Computed values

Co2FeMnSi2 in P2_1/c, superlattice with 2/2 periodicity by HSE06 hybrid DFT (remark: doubtful: the cell isn't fully relaxed) -> formation energy -0.29 eV per atom
GaAlAg2S4 in P3m1, superlattice with 3/3 periodicity by PET-OMat-S (machine-learned potential) -> formation energy -0.53 eV per atom
CdCoRhTa in I-4m2 by DFT (PBEsol) -> formation energy -0.15 eV per atom
RhV2 in C2/m by DFT (PBEsol) -> formation energy -0.26 eV per atom
Ti4Ag in I4/mmm by r2SCAN+D3(BJ) -> formation energy 0.01 eV per atom
SnIr2Zr in Cmcm by r2SCAN meta-GGA -> formation energy -0.64 eV per atom
Mg2SrAsP in Cmmm, superlattice with 1/1 periodicity by DFT-LDA (remark: doubtful: it includes the strain energy of another functional's geometry) -> formation energy -0.87 eV per atom
Al2Ta in Pnma by DFT (PBEsol) -> formation energy -0.26 eV per atom
PdV2 in P4/nmm by r2SCAN meta-GGA -> formation energy -0.20 eV per atom
GaNbTaC in Pc, superlattice with 2/2 periodicity by vdW-DF3-opt1 (remark: doubtful: it includes the strain energy of another functional's geometry) -> formation energy -0.59 eV per atom
delafossite CoPtO2 by WC (remark: doubtful: it includes the strain energy of another functional's geometry) -> formation energy -0.90 eV per atom
Li2LaBiSe4 in P2/m by r2SCAN+D4 (remark: doubtful: it includes the strain energy of another functional's geometry) -> formation energy -1.41 eV per atom